According to PET-OMAD-S (machine-learned potential), Ga$_{2}$NP [#156] ((0001) biaxial strain, ε = -1.2%) has a cell volume per atom of 15.2 Å3/atom. According to DFT-PBEsol, YSc$_{2}$InN$_{4}$ [#10] has a distance from nitrogen to the closest atom in its first coordination shell of 2.231 Å and a d$_{max}$ from N to its first coordination shell of 2.393 Å. According to PW91, GaAl$_{3}$N$_{4}$ [#156] ((0001) biaxial strain, ε = -1.5%) has an average electron effective mass of 0.28 m0. According to PBE+D3, Hg [P6/mmm] (+0.8% uniaxial strain along [0001]) (remark: doubtful) has an electronic DOS in a window of about ±0.2 eV centered on the Fermi energy of 0.156 states/eV per atom.